Calculated properties

Within r2SCAN, TiNb3C4 (space group Pm-3m) is found to have a density of 7.07 g/cm³, a formation energy with respect to competing phases of 3 meV/atom, an E_coh of 7.55 eV/atom and an electronic density of states at the Fermi level N(EF) of 0.32 per eV per atom.

Zn3MoZr4 (space group Im-3m, cubic) was studied in r2SCAN, where its density equals 7.38 g/cm³, its formation energy with respect to competing phases equals 32 meV/atom, its E_coh equals 4.34 eV/atom and its electronic density of states at the Fermi level N(EF) equals 1.06 per eV per atom.

Within r2SCAN, Hf2Ba3O7 (space group I4/mmm, tetragonal) is found to have a density of 7.70 g/cm³, a formation energy with respect to competing phases of -1 meV/atom and an E_coh of 6.75 eV/atom.

Measurements on Al2Si2O7 (metakaolinite) find a density of 2.6 g/cm³ (298 K). Al2Si2O7 (space group C2/c, monoclinic) was studied in r2SCAN, where its density equals 3.19 g/cm³, its formation energy with respect to competing phases equals 8 meV/atom and its E_coh equals 6.46 eV/atom.

Within r2SCAN+rVV10, SrAs2O6 (space group P-31m, trigonal) is found to have a density of 4.99 g/cm³, a formation energy with respect to competing phases of -97 meV/atom and an E_coh of 4.79 eV/atom.

Hf2Y2O7 pyrochlore was studied in r2SCAN, where its density equals 7.51 g/cm³, its formation energy with respect to competing phases equals 34 meV/atom and its E_coh equals 7.55 eV/atom.

double perovskite NbYSr2O6 was studied in r2SCAN, where its density equals 5.34 g/cm³, its formation energy with respect to competing phases equals -34 meV/atom and its E_coh equals 6.51 eV/atom.

Within r2SCAN, Al2Co3Fe (space group P-3m1, trigonal) is found to have a density of 7.01 g/cm³, a formation energy with respect to competing phases of 26 meV/atom, an E_coh of 4.75 eV/atom and an electronic density of states at the Fermi level N(EF) of 0.34 per eV per atom.

HfPd2Al5 (space group I4/mmm) was studied in r2SCAN, where its density equals 7.01 g/cm³, its formation energy with respect to competing phases equals 8 meV/atom, its E_coh equals 4.75 eV/atom and its electronic density of states at the Fermi level N(EF) equals 0.19 per eV per atom.

HfSc (space group P-6m2, hexagonal) was studied in r2SCAN, where its density equals 8.00 g/cm³, its formation energy with respect to competing phases equals 39 meV/atom, its E_coh equals 5.16 eV/atom and its electronic density of states at the Fermi level N(EF) equals 1.12 per eV per atom.

cubic perovskite NbBaO3 (space group Pm-3m, cubic) was studied in PBEsol, where its density equals 6.84 g/cm³, its formation energy with respect to competing phases equals -22 meV/atom and its electronic density of states at the Fermi level N(EF) equals 0.24 per eV per atom.

Within r2SCAN, Ga2MgEr2 (space group P4/mbm, tetragonal) is found to have a density of 7.37 g/cm³, a formation energy with respect to competing phases of 11 meV/atom and an electronic density of states at the Fermi level N(EF) of 0.56 per eV per atom.

Nb3GaC (space group Cmcm) was studied in r2SCAN, where its density equals 8.05 g/cm³, its formation energy with respect to competing phases equals -26 meV/atom, its E_coh equals 6.53 eV/atom and its electronic density of states at the Fermi level N(EF) equals 0.46 per eV per atom.

Pd3AcLi2 (space group P6/mmm, hexagonal) was studied in r2SCAN, where its density equals 8.71 g/cm³, its formation energy with respect to competing phases equals -14 meV/atom, its E_coh equals 3.77 eV/atom and its electronic density of states at the Fermi level N(EF) equals 0.41 per eV per atom.

Within r2SCAN+rVV10, B1 BiLa is found to have a density of 7.94 g/cm³, a formation energy with respect to competing phases of -249 meV/atom, an E_coh of 4.69 eV/atom and an electronic density of states at the Fermi level N(EF) of 0.08 per eV per atom.

Within r2SCAN+rVV10, SO2F2 (space group P41212) is found to have a density of 2.39 g/cm³, a formation energy with respect to competing phases of -78 meV/atom and an E_coh of 3.78 eV/atom.

SnSc2 (space group Pnma, orthorhombic) was studied in r2SCAN, where its density equals 5.02 g/cm³, its formation energy with respect to competing phases equals 43 meV/atom, its E_coh equals 4.38 eV/atom and its electronic density of states at the Fermi level N(EF) equals 0.70 per eV per atom.

CaAs2P (space group P-1, triclinic) was studied in r2SCAN, where its density equals 4.09 g/cm³, its formation energy with respect to competing phases equals 5 meV/atom and its E_coh equals 3.50 eV/atom.

Al4CaSr (space group Imm2, orthorhombic) was studied in PBEsol, where its density equals 2.80 g/cm³, its formation energy with respect to competing phases equals 33 meV/atom and its electronic density of states at the Fermi level N(EF) equals 0.32 per eV per atom.

Within r2SCAN, Pb2Be2AsP3 (space group C2, monoclinic) is found to have a density of 5.79 g/cm³, a formation energy with respect to competing phases of 175 meV/atom and an E_coh of 3.38 eV/atom.

Within r2SCAN, cubic Sn3Y is found to have a density of 7.14 g/cm³, a formation energy with respect to competing phases of 82 meV/atom, an E_coh of 3.87 eV/atom and an electronic density of states at the Fermi level N(EF) of 0.60 per eV per atom.

Within r2SCAN, Zn8TeSe7 (space group P-4m2) is found to have a density of 5.33 g/cm³, a formation energy with respect to competing phases of 10 meV/atom and an E_coh of 2.79 eV/atom.

BaTe2 (space group I4/mcm) was studied in r2SCAN, where its density equals 5.49 g/cm³, its formation energy with respect to competing phases equals -12 meV/atom and its E_coh equals 3.62 eV/atom.

Rb2HfS3 (space group Pnma) was studied in r2SCAN, where its density equals 3.99 g/cm³, its formation energy with respect to competing phases equals -70 meV/atom and its E_coh equals 4.52 eV/atom.